Formula, Space group, System, Theory, Remark, Maximum zone-center phonon frequency (no LO-TO splitting) [1/cm]
MoRu intermetallic, "P-6m2, #187", +0.8% isotropic strain within the (0001) plane, PET-MAD-S 1.6 (machine-learned potential), without LO-TO splitting, 150